Simulation summary

* HfO2: monoclinic HfO2 with 1 Ag, 2 N and 1 H added, and 3 O removed, structure fecc79: PBEsol energy from the start -0.37 eV